Calculated properties

Task: estimate the learned potential, on a structure that it relaxed and DFT didn't result for the (110) facet of cubic rhodium gallium germanide (Rh3Ga3Ge4) in Im-3m.
Answer: MLIP adsorption energy of C (MLIP-relaxed structure, no DFT relaxation) 2.92 eV, MLIP adsorption energy of CH3 at the MLIP-relaxed geometry, without DFT relaxation 0.46 eV and MLIP-predicted ΔE_C* − ΔE_CH3* on a structure relaxed with the MLIP only 2.46 eV

Task: estimate the r²SCAN result for chalcopyrite As2CdSi.
Answer: mean atomic volume 24 A^3/atom